Computed values

At the PET-MAD-S 1.6 (machine-learned potential) level, ordered W<sub>0.125</sub>Mo<sub>0.875</sub> (P2/m) (+2.4% (100) biaxial strain, out-of-plane dimension fixed) shows an E(ε) − E(0) of 24.05 meV per atom and an average in-plane normal stress (+ tensile, − compressive) of 10.05 GPa.
According to GFN1-xTB (tight binding), Ga<sub>4</sub>PAs<sub>2</sub>Sb (Pm) (biaxially strained by -1% in the (100) plane) has an E(ε) − E(0) of 1.910 meV per atom and an average in-plane normal stress (+ tensile, − compressive) of -1.259 GPa.
According to PET-OMAD-S+D3(BJ) (machine-learned potential), WSnO<sub>5</sub> (Pm) (+3% [001]/[010] shear strain) (remark: doubtful: the cells may differ in a second way, such as a distortion that only some of them made, so their differences needn't come from the stated change) has an E(ε) − E(0) of 0.039 meV per atom.
According to EAM (force field), Fe (I4/mmm) (+2% biaxial strain in the (001) plane, other dimensions held) (remark: doubtful) has an E(ε) − E(0) of 3.246 meV per atom and an average in-plane normal stress (+ tensile, − compressive) of 2.248 GPa.
At the PBE level, ordered Sn<sub>0.5</sub>Si<sub>0.5</sub>O<sub>2</sub> (C222<sub>1</sub>) (uniaxial [100] strain of +2.4%, laterally clamped) shows an E(ε) − E(0) of 0.350 meV per atom and a σ<sub>uniaxial</sub> (tensile > 0) of 0.553 GPa.
According to PET-OMat-S (machine-learned potential), CdCu3SnSiO8 (R3m) (-3% biaxial strain in the (0001) plane, other dimensions held) has an E(ε) − E(0) of 20.90 meV per atom and an average in-plane normal stress (+ tensile, − compressive) of -10.25 GPa.
According to r2SCAN, Ge<sub>3</sub>Sb<sub>2</sub>S<sub>3</sub>Te<sub>3</sub> (Cm) (biaxially strained by -1.5% in the (100) plane) has an E(ε) − E(0) of 2.825 meV per atom and an average in-plane normal stress (+ tensile, − compressive) of -1.033 GPa.
At the MACE-MPA-0 (machine-learned potential) level, MoWTa<sub>2</sub>Si<sub>8</sub> (Cmm2) (-3% (100) biaxial strain, out-of-plane dimension fixed) shows an E(ε) − E(0) of 56.97 meV per atom and an average in-plane normal stress (+ tensile, − compressive) of -23.71 GPa.
According to PET-OMAD-S (machine-learned potential), W2MoO9 (Cmmm) (-1% biaxial strain in the (001) plane) has an E(ε) − E(0) of 4.257 meV per atom and an average in-plane normal stress (+ tensile, − compressive) of -4.612 GPa.
According to rev-vdW-DF2, 2H-CrSe<sub>2</sub> (+2% (0001) biaxial strain, out-of-plane dimension fixed) has an E(ε) − E(0) of 9.239 meV per atom and an average in-plane normal stress (+ tensile, − compressive) of 3.869 GPa.
At the PBE level, Al<sub>3</sub>P<sub>2</sub>As (Imm2) (+2.4% (001) biaxial strain, out-of-plane dimension fixed) shows an E(ε) − E(0) of 12.88 meV per atom and an average in-plane normal stress (+ tensile, − compressive) of 3.806 GPa.
At the SevenNet-0 (machine-learned potential) level, cubic perovskite cesium cadmium fluoride (Pm-3m) (+2% biaxial (001) strain at constant perpendicular cell length) shows an E(ε) − E(0) of 5.679 meV per atom and an average in-plane normal stress (+ tensile, − compressive) of 2.259 GPa.
According to MS2, Ga<sub>3</sub>As<sub>2</sub>Sb (P3m1) (+4.5% [11-20]/[1-100] shear strain) has an E(ε) − E(0) of 5.951 meV per atom and a tangential stress of 1.799 GPa.
At the SevenNet-l3i5+D3(BJ) (machine-learned potential) level, ordered Mg<sub>0.5</sub>Zn<sub>0.5</sub>O (P-6m2) (biaxially strained by -1.5% in the (10-10) plane) shows an E(ε) − E(0) of 2.440 meV per atom and an average in-plane normal stress (+ tensile, − compressive) of -2.319 GPa.
At the LDA level, monoclinic ZrO<sub>2</sub> (P2<sub>1</sub>/c) (under uniaxial strain of +2% in the [001] direction) shows an E(ε) − E(0) of 2.152 meV per atom and a σ<sub>uniaxial</sub> (tensile > 0) of 3.570 GPa.
At the SevenNet-0 (machine-learned potential) level, Mn<sub>2</sub>CaAs<sub>2</sub> (P-3m1) (biaxially strained by -2% in the (0001) plane) shows an E(ε) − E(0) of 3.711 meV per atom and an average in-plane normal stress (+ tensile, − compressive) of -1.600 GPa.
According to PBE, Ga<sub>3</sub>InAs<sub>2</sub>Sb<sub>2</sub> (Amm2) (+4.5% (010) biaxial strain, out-of-plane dimension fixed) has an E(ε) − E(0) of 36.24 meV per atom and an average in-plane normal stress (+ tensile, − compressive) of 4.176 GPa.
At the r2SCAN+D3(BJ) level, Be4I5Br3 (P1) (-1.5% biaxial strain in the (001) plane) shows an E(ε) − E(0) of 0.846 meV per atom and an average in-plane normal stress (+ tensile, − compressive) of -0.269 GPa.
At the SevenNet-0 (machine-learned potential) level, Ni<sub>2</sub>Pd<sub>3</sub>VSiGe<sub>2</sub> (Pm) (biaxially strained by -1.2% in the (001) plane) (remark: doubtful: it relaxed to a cell whose proportions differ from the given one's by over 8%) shows an E(ε) − E(0) of 1.862 meV per atom and an average in-plane normal stress (+ tensile, − compressive) of -1.852 GPa.
According to PET-OMAD-S (machine-learned potential), a sheet of SnSb<sub>2</sub>Se<sub>2</sub>Te<sub>2</sub> (+3.2% uniaxial strain along the shortest lattice vector, other dimensions fixed) has an E(ε) − E(0) of 3.593 meV per atom and a σ<sub>2D</sub> (uniaxial, tensile positive) of 1.619 N/m.
At the AM05 level, w-AlN (+1.5% (0001) biaxial strain, out-of-plane dimension fixed) shows an E(ε) − E(0) of 7.224 meV per atom and an average in-plane normal stress (+ tensile, − compressive) of 7.195 GPa.
According to PBE, ordered AlP<sub>0.5</sub>As<sub>0.5</sub> (P-4m2) (+3% [100]/[001] shear strain) has an E(ε) − E(0) of 3.464 meV per atom and a tangential stress of 1.671 GPa.
At the PBEsol level, AlGaPSb (Pmm2) (+2% (010) biaxial strain, out-of-plane dimension fixed) shows an E(ε) − E(0) of 9.177 meV per atom and an average in-plane normal stress (+ tensile, − compressive) of 2.901 GPa.
At the SevenNet-0 (machine-learned potential) level, BiAgGe<sub>2</sub>P<sub>4</sub> (I-4) (biaxially strained by -1% in the (001) plane) shows an E(ε) − E(0) of 0.931 meV per atom and an average in-plane normal stress (+ tensile, − compressive) of -0.619 GPa.
According to optB88-vdW, InGa2AlSe6 (R3) (-3% uniaxial strain along [0001], other dimensions held) has an E(ε) − E(0) of 6.717 meV per atom and a σ<sub>uniaxial</sub> (tensile > 0) of -3.123 GPa.
At the MACE-MPA-0 (machine-learned potential) level, ordered FeGe<sub>0.25</sub>Si<sub>0.75</sub> (R3) (+3% (0001) biaxial strain, out-of-plane dimension fixed) shows an E(ε) − E(0) of 23.84 meV per atom and an average in-plane normal stress (+ tensile, − compressive) of 10.24 GPa.
At the PET-MAD-S 1.6 (machine-learned potential) level, Zr<sub>2</sub>CN (R-3m) (biaxially strained by +1% in the (0001) plane) shows an E(ε) − E(0) of 3.490 meV per atom and an average in-plane normal stress (+ tensile, − compressive) of 4.397 GPa.
According to LDA, ordered InP<sub>0.5</sub>As<sub>0.5</sub> (P-4m2) (+1.6% (110) biaxial strain, out-of-plane dimension fixed) has an E(ε) − E(0) of 5.415 meV per atom and an average in-plane normal stress (+ tensile, − compressive) of 2.053 GPa.
According to MACE-MPA-0 (machine-learned potential), ordered Cd<sub>0.5</sub>Zn<sub>0.5</sub>O (P3m1) (+1.5% (0001) biaxial strain, out-of-plane dimension fixed) has an E(ε) − E(0) of 4.384 meV per atom and an average in-plane normal stress (+ tensile, − compressive) of 3.106 GPa.
At the PBEsol level, WTaC<sub>2</sub> (P4/mmm) (biaxially strained by +1.5% in the (001) plane) (remark: doubtful) shows an E(ε) − E(0) of 13.24 meV per atom.
At the PW91 level, zinc-blende CdTe (F-43m) (-3% biaxial strain in the (001) plane, other dimensions held) shows an E(ε) − E(0) of 16.72 meV per atom and an average in-plane normal stress (+ tensile, − compressive) of -2.585 GPa.
At the PET-OMat-S (machine-learned potential) level, a sheet of SnTiSe<sub>4</sub> (isotropic in-plane strain of -1.5%) shows an E(ε) − E(0) of 4.006 meV per atom and a mean in-plane stress (σ<sub>xx</sub> + σ<sub>yy</sub>)/2 (negative in compression) of -1.094 N/m.